DFT results

adsorbate-free Cu(111), surface Cu atom (bonded to 9 Cu, and to Cl of the adsorbate; level with the adsorbate-free surface's top heavy atom; one of 7 alike) beside the adsorbed product of the step MoCl5 → MoCl4* + Cl*, coverage 1.14 per nm²; r²SCAN+rVV10 (remark: the product may have lower forms); lower end of the Cu–Cu bond-length range 2.48 Å; maximum Cu–Cu bond length 2.56 Å; Cu–Cl(ads) bond length 2.36 Å